r2SCAN gives a self-trapped hole in CsLiSO4 (Pnma) (remark: The perfect crystal gains by a distortion that a defect or a carrier set off in another calculation, so it is probably unstable at 0 K, and these numbers are for the undistorted form) a trapping energy of 1.08 eV, a level above valence band of 2.66 eV and a distortion energy of 1.58 eV.

r2SCAN predicts that a self-localized electron in rubidium tetracyanoplatinate (Imma, #74) (remark: no self-trapped carrier was found) has a trapping energy of 0.00 eV.

r2SCAN gives a self-localized electron in Ba4Zr3O10 (I4/mmm, #139) (remark: no self-trapped carrier was found) a trapping energy of 0.00 eV.

r²SCAN+rVV10 predicts that a self-trapped hole polaron in alpha-vanadium pentoxide has a trapping energy of 0.38 eV, a level above valence band of 1.26 eV, a distortion energy of 0.88 eV and a hopping barrier of 0.16 eV.

r2SCAN gives a self-localized electron in dibarium silicide (Pnma, #62) (remark: no self-trapped carrier was found) a trapping energy of 0.00 eV.

r²SCAN+rVV10 gives a self-localized electron in silicon disulfide (P2_1/c, #14) a trapping energy of 0.02 eV, a level below conduction band of 1.08 eV and a distortion energy of 1.06 eV.

r2SCAN gives a self-localized electron in BaBi2O6 (P-31m, #162) (remark: no self-trapped carrier was found) a trapping energy of 0.00 eV.

r²SCAN+rVV10 predicts that a self-trapped hole polaron in pentacene (P2_1, #4) (remark: no self-trapped carrier was found) has a trapping energy of 0.00 eV.

r2SCAN predicts that a self-trapped electron in Li3BS3 (Pnma) has a trapping energy of 0.31 eV, a level below conduction band of 1.44 eV and a distortion energy of 1.13 eV.

r2SCAN gives a self-localized electron in LiCl·H2O (Cmcm, #63) (remark: no self-trapped carrier was found) a trapping energy of 0.00 eV.

r2SCAN gives a self-localized electron in gallium fluoride (R-3c, #167) (remark: no self-trapped carrier was found) a trapping energy of 0.00 eV.

r2SCAN predicts that a self-localized electron in Zn3Mo2O9 (P2_1/m, #11) has a trapping energy of 0.79 eV, a level below conduction band of 1.78 eV, a distortion energy of 0.99 eV and a hopping barrier of 0.29 eV.

r²SCAN+rVV10 predicts that a self-trapped hole polaron in 2H-tin disulfide (remark: no self-trapped carrier was found) has a trapping energy of 0.00 eV.

r²SCAN+rVV10 predicts that a self-trapped electron in Ag2CdSnSe2S2 (Fmm2) (remark: no self-trapped carrier was found) has a trapping energy of 0.00 eV.

r2SCAN gives a self-localized electron in ordered Zr0.75Ti0.25O2 (I-42m, #121) a trapping energy of 0.80 eV, a level below conduction band of 1.71 eV, a distortion energy of 0.91 eV and a hopping barrier of 0.43 eV.

r²SCAN+rVV10 predicts that a self-trapped hole in Ba3In2P4 (C2/c) (remark: no self-trapped carrier was found) has a trapping energy of 0.00 eV.

r²SCAN+rVV10 gives a self-trapped hole polaron in SrMg2As2 (P-3m1, #164) (remark: no self-trapped carrier was found) a trapping energy of 0.00 eV.

r²SCAN+rVV10 gives a self-localized electron in half-Heusler LaPdBi (remark: no self-trapped carrier was found) a trapping energy of 0.00 eV.

r2SCAN predicts that a self-localized electron in ordered Mg0.25Zn0.75S (P-43m, #215) (remark: no self-trapped carrier was found) has a trapping energy of 0.00 eV.

r²SCAN+rVV10 gives a self-localized electron in wurtzite gallium antimonide (P6_3mc, #186) (remark: no self-trapped carrier was found) a trapping energy of 0.00 eV.

r2SCAN predicts that a self-localized electron in fergusonite lanthanum niobate has a trapping energy of 0.70 eV, a level below conduction band of 1.70 eV, a distortion energy of 1.00 eV and a hopping barrier of 0.23 eV.

r²SCAN+rVV10 predicts that a self-trapped hole in Ba2OTe (P4/nmm) has a trapping energy of 0.08 eV, a level above valence band of 0.75 eV and a distortion energy of 0.67 eV.

r2SCAN gives a self-trapped hole polaron in inverse spinel magnesium orthostannate (Imma, #74) a trapping energy of 0.81 eV, a level above valence band of 2.04 eV and a distortion energy of 1.23 eV.

r2SCAN gives a self-trapped hole polaron in Li2Mg2P3O9N (P2_13, #198) a trapping energy of 1.02 eV, a level above valence band of 2.50 eV and a distortion energy of 1.48 eV.

r²SCAN+rVV10 gives a self-trapped hole polaron in Bi2Se2S (Pnma, #62) (remark: no self-trapped carrier was found) a trapping energy of 0.00 eV.

r²SCAN+rVV10 gives a self-localized electron in C17H10AgF5N4O2 (P-1, #2) (remark: no self-trapped carrier was found) a trapping energy of 0.00 eV.

r2SCAN gives a self-trapped hole in ScO2 (C2/m) a trapping energy of 0.62 eV, a level above valence band of 1.65 eV, a distortion energy of 1.03 eV and a hopping barrier of 0.20 eV.

r²SCAN+rVV10 gives a self-trapped hole polaron in ordered CdTe0.5Se0.5 (I-42d, #122) (remark: no self-trapped carrier was found) a trapping energy of 0.00 eV.

r2SCAN predicts that a self-localized electron in yttrium molybdate (P-42_1m, #113) has a trapping energy of 0.67 eV, a level below conduction band of 1.84 eV, a distortion energy of 1.17 eV and a hopping barrier of 0.36 eV.

r²SCAN+rVV10 predicts that a self-localized electron in K2AuP (Cmcm, #63) (remark: no self-trapped carrier was found) has a trapping energy of 0.00 eV.

r2SCAN predicts that a self-trapped electron in TiFeRuSi (F-43m) (remark: no self-trapped carrier was found) has a trapping energy of 0.00 eV.

r2SCAN gives a self-trapped hole in strontianite (SrCO3) (Pnma) a trapping energy of 0.79 eV, a level above valence band of 1.90 eV, a distortion energy of 1.11 eV and a hopping barrier of 0.25 eV.